Computed values

Zr4RhGa [No. 97], neutral O_i defect, supercell size: 24 atoms by TM => DOS within ~0.4 eV of E_F 1.040 states/eV per atom
Ta4W3Mo [No. 47] by DFT-PBEsol => DOS within ~0.4 eV of E_F 0.762 states/eV per atom
NbWMoS6 [P3m1], V substituting for Nb, 1 in 4 by r2SCAN+D3(BJ) => DOS within ~0.4 eV of E_F 0.152 states/eV per atom, spin polarization near the Fermi level -6.85 %, total spin magnetic moment of the cell 2.192 μB, maximum site-projected spin moment 1.298 μB
L12 Ni3Fe, Rh_Fe defect, substituted fraction x = 1/8 by DFT-HSE06 => DOS within ~0.4 eV of E_F 0.239 states/eV per atom, spin polarization near the Fermi level -9.58 %, total spin magnetic moment of the cell 45.68 μB, maximum site-projected spin moment 3.517 μB
HfAgGe2 [No. 129], Si_Ge defect (next to 4 Ge and 4 Hf), substituted fraction x = 1/16 by DFT-HSE06 => DOS within ~0.4 eV of E_F 0.339 states/eV per atom
NiAs-type AlP [P63/mmc], Ru substituting for Al, 1 in 18 by DFT-HSE06 => DOS within ~0.4 eV of E_F 0.139 states/eV per atom
La5YSb6 [No. 12], neutral Cu_i defect, supercell size: 36 atoms by DFT-PBEsol => DOS within ~0.4 eV of E_F 0.188 states/eV per atom
SrMg2Zn9 [No. 12], neutral Zn_Mg defect, supercell size: 36 atoms by DFT-r2SCAN => DOS within ~0.4 eV of E_F 0.275 states/eV per atom
Nb2W2S5Se3 [No. 1], Br_Se defect (site 1 of 3), substituted fraction x = 1/6 by DFT-r2SCAN => DOS within ~0.4 eV of E_F 0.379 states/eV per atom
Cr2Co [No. 139], Mn_Co defect, substituted fraction x = 1/9 by DFT-PBEsol => DOS within ~0.4 eV of E_F 0.986 states/eV per atom, spin polarization near the Fermi level -3.64 %, maximum site-projected spin moment 0.803 μB
K3Mn2O8 [No. 166], neutral V_Mn defect, supercell size: 26 atoms by DFT-PBEsol => DOS within ~0.4 eV of E_F 0.458 states/eV per atom, spin polarization near the Fermi level 37.87 %, total spin magnetic moment of the cell 6.995 μB, maximum site-projected spin moment 1.432 μB
Ti2FeIr2PdZn2 [No. 115] by DFT-PBEsol => DOS within ~0.4 eV of E_F 0.321 states/eV per atom
FePd6Zn5 [C2/m], neutral Zn vacancy (next to 8 Pd and 4 Zn), 24-atom cell by DFT-r2SCAN => DOS within ~0.4 eV of E_F 0.335 states/eV per atom, spin polarization near the Fermi level -32.34 %, total spin magnetic moment of the cell 7.543 μB, maximum site-projected spin moment 3.436 μB
V6PtGa [No. 200] by r2SCAN+SOC => DOS within ~0.4 eV of E_F 1.105 states/eV per atom
Pt12Te15I [No. 160] by rev-vdW-DF2 => DOS within ~0.4 eV of E_F 0.365 states/eV per atom
MgLaPd2Ga [I-4m2], Ca substituting for La, 1 in 5 by DFT-PBEsol => DOS within ~0.4 eV of E_F 0.545 states/eV per atom
alpha-MoB2 [No. 191], Cu_Mo defect, doped with 12.5% copper by v2-sregTM => DOS within ~0.4 eV of E_F 0.453 states/eV per atom
IrAu8 [No. 139], Cu_Au defect (next to 11 Au and 1 Ir), doped with 12.5% copper by DFT-HSE06 => DOS within ~0.4 eV of E_F 0.387 states/eV per atom
Ca2ScAg3 [No. 123], neutral Sc_i defect, supercell size: 24 atoms by DFT-PBEsol => DOS within ~0.4 eV of E_F 0.749 states/eV per atom
Ta2WMo2S10 [No. 8] by HISS => DOS within ~0.4 eV of E_F 0.212 states/eV per atom
Co3GaGe2 [No. 191], neutral O_i defect, supercell size: 36 atoms by EV93 => DOS within ~0.4 eV of E_F 0.748 states/eV per atom, maximum site-projected spin moment 0.631 μB
Hf2RhAl3 [No. 166] by optB86b-vdW => DOS within ~0.4 eV of E_F 0.767 states/eV per atom
Ca2PdPtIn [No. 5] by DFT-HSE06 => DOS within ~0.4 eV of E_F 0.309 states/eV per atom, mixing energy relative to Ca2Pt2In and Ca2Pd2In in the C2/c structure -1.859 meV/atom
Y2RuNi3P4 [No. 115], neutral V_P defect (site 1 of 3), supercell size: 30 atoms by DFT-r2SCAN => DOS within ~0.4 eV of E_F 0.483 states/eV per atom
HfPtAl [No. 189] by DFT-PBEsol (remark: doubtful: the cells may differ in a second way, such as a distortion that only some of them made, so their differences needn't come from the stated change) => DOS within ~0.4 eV of E_F 0.344 states/eV per atom
W3SnS4Se4 [No. 6] by HISS => DOS within ~0.4 eV of E_F 0.149 states/eV per atom
AgAl [No. 166], Sn_Al defect (next to 3 Ag and 9 Al), substituted fraction x = 1/16 by r2SCAN+SOC (remark: doubtful) => DOS within ~0.4 eV of E_F 0.263 states/eV per atom
NbPt6Sn [No. 123], neutral V_Pt defect (next to 4 Nb and 8 Pt), supercell size: 32 atoms by DFT-r2SCAN => DOS within ~0.4 eV of E_F 0.520 states/eV per atom
FeGa [R-3m], Mg substituting for Ga (site 1 of 3), 1 in 13 by DFT-PBEsol => DOS within ~0.4 eV of E_F 0.743 states/eV per atom, spin polarization near the Fermi level -31.17 %, total spin magnetic moment of the cell 23.18 μB, maximum site-projected spin moment 2.084 μB
MgCeSn2 [No. 121] by DFT-PBEsol => DOS within ~0.4 eV of E_F 2.338 states/eV per atom, spin polarization near the Fermi level 57.96 %, maximum site-projected spin moment 0.717 μB
Mg5In4Ga [No. 123] by r2SCAN+D3(BJ)-ATM => DOS within ~0.4 eV of E_F 0.345 states/eV per atom
Ti3Ga [No. 223], Al_Ga defect, substituted fraction x = 1/8 by DFT-HSE06 => DOS within ~0.4 eV of E_F 0.954 states/eV per atom